dissociation of adsorbed CH3CH2CH2C into adsorbed CH3CH2CHC and H on Ir(100)
functional: optB88-vdW//rev-vdW-DF2
remark: the same calculation in rev-vdW-DF2 missed its lab check
forward barrier E_a,fwd, referenced to the adsorbed reactant: 0.71 eV

bond-breaking step that turns adsorbed RuCl(CO) into adsorbed Ru(CO) plus chlorine adatom on Al/Ru-terminated RuAl(110)
functional: r²SCAN+rVV10//rev-vdW-DF2
remark: the same calculation in rev-vdW-DF2 missed its lab check; the slab's lower magnetic state isn't used
forward barrier E_a,fwd, referenced to the adsorbed reactant: 0.62 eV

reaction N2H4* → 2 NH2* on Ru(0001) precovered with 1.9 chd per nm², 1.59 nm² cell, chd: 1,3-cyclohexadiene
functional: rev-vdW-DF2
remark: this method missed its lab check on clean surfaces' barriers
forward barrier E_a,fwd, referenced to the adsorbed reactant: 0.26 eV
reverse activation energy relative to the separately adsorbed products: 2.18 eV

loss of one H atom from adsorbed CH3OH to the Mo(110) surface, leaving CH3O* and H*, at a chlorine precoverage of 5.3 atoms per nm², 1.12 nm² of surface per periodic cell
functional: optB88-vdW//rev-vdW-DF2
remark: the same calculation in rev-vdW-DF2 missed its lab check on clean surfaces' barriers; the layer rearranges into a higher form than its reference, and a lower one may exist
forward barrier E_a,fwd, referenced to the adsorbed reactant: 0.55 eV
reverse activation energy relative to the separately adsorbed products: 1.70 eV
coverage-induced shift of the transition-state energy from its clean-surface value, both relative to the gas phase: 0.39 eV

loss of one Cl atom from adsorbed RhCl(CO)2 to the Rh(111) surface, leaving Rh(CO)2* and Cl*, at a zinc precoverage of 15.9 atoms per nm², 1.01 nm² of surface per periodic cell
functional: rev-vdW-DF2
remark: this method missed its lab check on clean surfaces' barriers; it may split as it lands
forward barrier E_a,fwd, referenced to the adsorbed reactant: 0.06 eV

reaction Co(cyclo[C(CHCH3)CHCHCHCH])* → Co* + cyclo[C(CHCH3)CHCHCHCH]* on Co/Si-terminated CoSi2(110)
functional: RPBE//rev-vdW-DF2
remark: the surface itself rearranges
forward barrier E_a,fwd, referenced to the adsorbed reactant: 0.39 eV

loss of NH3 from Hf(N(CH3)2)4(NH3)* to give Hf(N(CH3)2)4* + NH3* on Hf/N-terminated HfN(100)
functional: r²SCAN+rVV10//rev-vdW-DF2
remark: the same calculation in rev-vdW-DF2 missed its lab check
forward barrier E_a,fwd, referenced to the adsorbed reactant: 0.41 eV

reaction Mo((CH3)3CN)2(N(CH3)2)2* → Mo((CH3)3CN)2(N(CH3)2)* + N(CH3)2* on Si-terminated tetragonal MoSi2(112) precovered with 1.8 (CH3)3CN per nm², 1.65 nm² of surface per periodic cell
functional: r²SCAN+rVV10//rev-vdW-DF2
remark: the same calculation in rev-vdW-DF2 missed its lab check on clean surfaces' barriers; the surface itself rearranges; the barrier may be far too high, as the path may not begin at the reactant's lowest pose; the layer rearranges into a higher form than its reference, and a lower one may exist
forward barrier E_a,fwd, referenced to the adsorbed reactant: 1.05 eV